Simulation summary

With HISS, we obtain for interstitial H near SiO₂-covered polar faces of GaN (0.1 Å into the amorphous SiO2 from interface 2, the N face, (000-1), of GaN against SiO2, bonded to 1 N at charge +1, bonded to 1 Si at charge -1) (remark: one site in one model; the same calculation in HSE06 missed its lab check) a +1/-1 trap level above the GaN valence band edge of 3.76 eV. With TASK, we obtain for an H interstitial defect near the Al₂O₃–GaN(0001) interface (3.7 Å into the amorphous Al2O3 from interface 1, the Ga face, (0001), of GaN against Al2O3, bonded to 1 O at charge +1, bonded to 1 Al at charge -1) (remark: one site in one model; a metastable level in HSE06; the same calculation in HSE06 missed its lab check) a 0/-1 trap level above the GaN valence band edge of 0.35 eV. Calculations on interstitial H near the interface of pseudomorphic Al0.25Ga0.75N on GaN(0001) (2.7 Å into the GaN from interface 1, the Ga face, (0001), of GaN against Al0.25Ga0.75N, bonded to 1 Ga + 1 N at charge +1, bonded to 3 Ga at charge -1) with TASK (remark: one site in one model; a metastable level in HSE06; the same calculation in HSE06 missed its lab check) yield a 0/-1 trap level above the GaN valence band edge of 1.47 eV. With TASK, we obtain for V_N near the Si₃N₄/GaN interface on the polar faces of GaN (3.9 Å into the GaN from interface 1, the Ga face, (0001), of GaN against Si3N4, at a site bonded to 4 Ga) (remark: one site in one model; the same calculation in HSE06 missed its lab check) a +1/0 trap level above the GaN valence band edge of 2.37 eV and a 0/-1 trap level above the GaN valence band edge of 2.68 eV. Calculations on an N dangling bond bonded to three Ga in the Al₂SiO₅/GaN(0001) interfacial region (1.3 Å into the GaN from interface 2, the N face, (000-1), of GaN against Al2SiO5) with HISS (remark: one site in one model; the same calculation in HSE06 failed its lab check on Si and SiC) yield a 0/-1 trap level above the GaN valence band edge of 1.78 eV. Calculations on interstitial H near the pseudomorphic Al₀.₅Ga₀.₅N/GaN(0001) interface (2.4 Å into the Al0.5Ga0.5N from interface 1, the Ga face, (0001), of GaN against Al0.5Ga0.5N, bonded to 1 N at charge +1, bonded to 2 Al + 1 Ga at charge -1) with HSE (remark: one site in one model; one charge is only metastable; its depth differs with its charge; this method missed its lab check) yield a +1/0 trap level above the GaN valence band edge of 3.66 eV, a trap level (+1/0) below EC of GaN of -0.45 eV, a +1/0 trap level above the Al₀.₅Ga₀.₅N valence band edge of 3.96 eV and a trap level (+1/0) below EC of Al₀.₅Ga₀.₅N of 0.18 eV.